Simulation summary

We ran r²SCAN on the (010) surface of monoclinic TaNbAsP (Pc) (slab thickness = 14.5 Å) and found that its electron affinity χ is 3.94 eV.

We ran SCAN on a 2D sheet of In2GaSe3 (remark: doubtful) and found that its electron affinity χ is 4.38 eV.

When a sheet of Ga6TeSe3S2 (Cm) (2 layers) is calculated with HSE06@PBE (remark: doubtful), the electron affinity χ is 3.99 eV.

We ran PBEsol on substitutional As in a sheet of C (on 1 of 32 sublattice sites) (remark: doubtful) and found that its electron affinity χ is 4.29 eV.

We ran r²SCAN on the (110) surface of tetragonal NbP (I4_1md) (slab thickness = 12.9 Å) and found that its electron affinity χ is 3.84 eV.

We ran PBE on the (11-20) surface of rhombohedral Cd2Zn3S3Se2 (R3m) (slab thickness = 5.9 Å) and found that its electron affinity χ is 3.72 eV.

We ran HSE03 on the (100) surface of Sc3InN4 (I4/mmm) (9.0 Å film) and found that its electron affinity χ is 2.23 eV.

When the (110) surface of antifluorite Li2S (slab thickness = 4.0 Å) is calculated with WC, the electron affinity χ is 1.72 eV.

We ran LDA on a sheet of CdP2SnS6 (R-3) (1 layer) and found that its electron affinity χ is 3.95 eV.

We ran r²SCAN on a 2D sheet of monoclinic Sb4Se3Te3 (Pm) (layer count 3) (remark: doubtful) and found that its electron affinity χ is 4.97 eV.

When a sheet of Hf2ZrSe6 is calculated with WC, the electron affinity χ is 5.16 eV.

When the (100) surface of tetragonal SiGe (I-4m2) (slab thickness 7.9 Å, H-passivated) is calculated with HSE06, the electron affinity χ is 3.14 eV.